According to r²SCAN ΔSCF on r²SCAN+rVV10 geometries, a surface Ta atom (bonded to 3 N, and to Cl of the adsorbate; level with the adsorbate-free surface's top heavy atom; one of 2 alike) beside reacted SiMe3Cl (split into C2H6Si (on Ta), CH3 (on Ta) and Cl (on Ta)) on bare θ-TaN(0001), ending in Ta (coverage 1.12 per nm²) (remark: its lab check passed, but had no case like this; the surface is metastable, as it has a lower form; other products may be lower) has a tantalum 4f7/2 core-electron binding energy shift (ΔCEBE) from the same level in the substrate of -0.80 eV, an initial-state contribution to the Ta 4f7/2 core-level shift relative to the substrate peak of -0.29 eV and a ΔBE_final(Ta 4f7/2) vs. substrate peak of -0.51 eV.